Computed values

a-SiO2 (4.1 Si-CH3/nm²), C atom (bonded to H, C and N; one of 2 alike) of intact adsorbed 1,3-dimethylimidazol-2-ylidene, coverage 0.69 per nm² | PBEsol ΔSCF on r²SCAN+rVV10 geometries (remark: not checked against measurements; one small patch, and a learned potential made the glass) | core-level C 1s binding-energy shift (relative to C bonded to H, C and N in gaseous IMe): 0.42 eV